CoNi<sub>2</sub>Zn(100) surface (I4/mmm, No. 139), 5.3 Å thick by HSE06 (remark: doubtful: the cells may be in different spin or electronic states, so their differences needn't come from the stated change) -> net spin moment 0.89 μ_B/atom
SrFeCoSi2 (I-4m2), (100) surface, 11.9 Å film by PBEsol -> net spin moment 0.14 μ_B/atom
Zr2Ir2CoNiAl2 (P-4m2) by GAM -> net spin moment 0.17 μ_B/atom
CoNi<sub>2</sub>Sr(11-20) surface (R-3m, No. 166), 8.0 Å thick by mBEEF -> net spin moment 0.72 μ_B/atom
K2NiF4-type O<sub>4</sub>Sr<sub>2</sub>V(100) surface, 3.8 Å thick by r²SCAN+rVV10 -> net spin moment 0.14 μ_B/atom
CrO<sub>3</sub>Y (Pnma, No. 62) by PBEsol+U (remark: not the ground state) -> net spin moment 0.60 μ_B/atom
Fe<sub>3</sub>Pd<sub>5</sub>(110) surface (P4/mmm, No. 123), 5.7 Å thick by PBEsol -> net spin moment 1.39 μ_B/atom
CoSeBr (Pmmn), sheet, 1 layer by rVV10 -> net spin moment 0.03 μ_B/atom